Simulation summary

transition-state theory on HSE06-D3(BJ)//r²SCAN+rVV10 predicts that tetrakis(tert-butoxo)hafnium adsorbed on a full inhibitor layer of bis(dimethylamino)dimethylsilane (bound by SiMe2(NMe2)2 + H* → SiC4H12N* + C2H7N; 2.1 per nm²), less one molecule per cell, on amorphous SiO2 with 4.1 OH per nm² (1.45 nm² cell) (remark: not checked against measurements; crowded by its periodic images; one patch of a glass that a learned potential made; the reference layer relaxed to a lower form; the slab has a lower form; with estimated vibrations) has an Arrhenius E_a for molecular desorption at 250 °C of 1.01 eV, a lg(k_des/s⁻¹), molecular desorption, T = 150 °C of 8.8, a lg(k_des/s⁻¹), molecular desorption, T = 250 °C of 11.1 and a lg(k_des/s⁻¹), molecular desorption, T = 350 °C of 12.6.

transition-state theory on r²SCAN+rVV10 gives tetrakis(dimethylamido)hafnium adsorbed on a full inhibitor layer of chlorotrimethylsilane (bound by SiMe3Cl + H* → SiC3H9* + HCl; 2.5 per nm²), less one molecule per cell, on a-HfO2 slab with 6.7 surface OH per nm² (simulation cell cross-section 1.19 nm²) (remark: not checked against measurements; one patch of a glass that a learned potential made; with estimated vibrations) an Arrhenius E_a for molecular desorption at 250 °C of 0.96 eV, a base-10 logarithm of the Arrhenius A factor for non-dissociative desorption in s⁻¹ at 250 °C of 19.1, a lg(k_des/s⁻¹), molecular desorption, T = 150 °C of 7.7, a lg(k_des/s⁻¹), molecular desorption, T = 250 °C of 9.9 and a lg(k_des/s⁻¹), molecular desorption, T = 350 °C of 11.4.

transition-state theory on HSE06-D3(BJ)//r²SCAN+rVV10 predicts that ZrCl4 adsorbed on amorphous Si3N4, surface groups: 4.3 NH2/nm² + 4.3 NH/nm² (simulation cell cross-section 1.16 nm²) (remark: not checked against measurements; one patch of a glass that a learned potential made; the slab has a lower form) has an Arrhenius E_a for molecular desorption at 250 °C of 2.24 eV, a lg(k_des/s⁻¹), molecular desorption, T = 150 °C of -8.9, a lg(k_des/s⁻¹), molecular desorption, T = 250 °C of -3.8, a lg(k_des/s⁻¹), molecular desorption, T = 350 °C of -0.3 and a lg(k_des/s⁻¹), molecular desorption, T = 450 °C of 2.1.

transition-state theory on rev-vdW-DF2//r²SCAN+rVV10 gives MoCl5 adsorbed on a full inhibitor layer of methanethiol (bound by MeSH → CH3S* + ½ H2; 8.1 per nm²), less one molecule per cell, on bare W(110) (1.48 nm² cell) (remark: not checked against measurements; each molecule is taken to wait as the bound ion; the adsorbed precursor is ionized, so this holds only at about one per cell; the reference layer relaxed to a lower form; with estimated vibrations) an Arrhenius E_a for molecular desorption at 400 °C of 1.90 eV, a lg(k_des/s⁻¹), molecular desorption, T = 250 °C of -1.5, a lg(k_des/s⁻¹), molecular desorption, T = 400 °C of 2.6 and a lg(k_des/s⁻¹), molecular desorption, T = 550 °C of 5.2.

transition-state theory on r²SCAN+rVV10 gives Hf(NO3)4 adsorbed on a full inhibitor layer of bis(dimethylamino)dimethylsilane (bound by SiMe2(NMe2)2 → SiC6H17N2* + ½ H2; 1.9 per nm²) on Ru (0001), bare (simulation cell cross-section 1.57 nm²) (remark: not checked against measurements; the inhibitors move aside, over an unknown barrier; with estimated vibrations) an Arrhenius E_a for molecular desorption at 250 °C of 2.82 eV, a base-10 logarithm of the Arrhenius A factor for non-dissociative desorption in s⁻¹ at 250 °C of 18.8, a lg(k_des/s⁻¹), molecular desorption, T = 150 °C of -14.9, a lg(k_des/s⁻¹), molecular desorption, T = 250 °C of -8.4 and a lg(k_des/s⁻¹), molecular desorption, T = 350 °C of -4.1.

transition-state theory on rev-vdW-DF2//r²SCAN+rVV10 predicts that HfCl4 adsorbed on a full inhibitor layer of bis(dimethylamino)dimethylsilane (bound by SiMe2(NMe2)2 → SiC6H17N2* + ½ H2; 2.0 per nm²), less one molecule per cell, on bare Mo(110) (1.54 nm² cell) (remark: not checked against measurements; with estimated vibrations) has an Arrhenius E_a for molecular desorption at 250 °C of 2.54 eV, a lg(k_des/s⁻¹), molecular desorption, T = 150 °C of -13.1, a lg(k_des/s⁻¹), molecular desorption, T = 250 °C of -7.3 and a lg(k_des/s⁻¹), molecular desorption, T = 350 °C of -3.4.